{"compound": "Si(111), with one H on each top Si atom, then modified (added H: 6.9 per nm²)", "system": "recoil ejection of SiH3 from the surface, outward momentum normal to the surface imparted to the entire SiH₃ moiety, attached via 1 Si–Si bond with its Si lying 0.68 Å beneath the topmost atom, 1.15 nm² simulation cell, 0 K", "method": "r2SCAN", "remark": "on a coarse k-mesh that may miss the band edges", "calculated band gap Eg of the slab prior to recoil [eV]": 1.59}
{"compound": "rearranged form of bare β-Si3N4(0001)", "system": "recoil ejection of N from the surface, kick 25° from the outward normal at a random open azimuth to the N atom, which has 2 N-Si bonds to the surface and is outermost, 1.50 nm² cell at 0 K", "method": "r2SCAN", "remark": "on a coarse k-mesh that may miss the band edges", "calculated band gap Eg of the slab prior to recoil [eV]": 3.23}
{"compound": "fluorinated monoclinic HfO2(001), with 7.6 bridging F per nm²", "system": "recoil ejection of Hf from the surface, kick along the outward normal to the Hf atom, which has 4 Hf-O and 2 Hf-F bonds to the surface and lies 1.13 Å below the highest atom, 1.06 nm² cell at 0 K", "method": "r2SCAN", "remark": "on a coarse k-mesh that may miss the band edges", "calculated band gap Eg of the slab prior to recoil [eV]": 4.82}
{"compound": "Si0.5Ge0.5(100)-(2×1), with one Cl on each dimer atom", "system": "recoil ejection of SiCl from the surface, kick along the outward normal to the group SiCl as a whole, which has 3 Si-Ge bonds to the surface and whose Si lies 2.03 Å below the highest atom, 1.22 nm² cell at 0 K", "method": "r2SCAN", "remark": "on a coarse k-mesh that may miss the band edges", "calculated band gap Eg of the slab prior to recoil [eV]": 1.51}